First-principles data

- bixbyite In2O3 (Ia-3), Ru on In's site, charge +1, spin 1, on the In site with 6 O at a mean 2.18 Å, about Ci symmetry, nucleus: In with 6 O at 2.12 to 2.30 Å, 3.34 Å from the atom with the most spin, mean of 2 alike: PBEsol on HSE06 geometries indium-115 quadrupole coupling constant eQV_zz/h 164 MHz, integrated spin magnetization in the atom's Voronoi volume 0.013 electrons